- CrMn3N [#123]: DFT-PBE formation energy -0.17 eV per atom
- MgTi3C2 [#194]: DFT-r2SCAN formation energy -0.72 eV per atom
- CsNi3Se4 [P6/mmm]: DFT-r2SCAN formation energy -0.58 eV per atom
- LiB3C [#62]: DFT-r2SCAN formation energy -0.21 eV per atom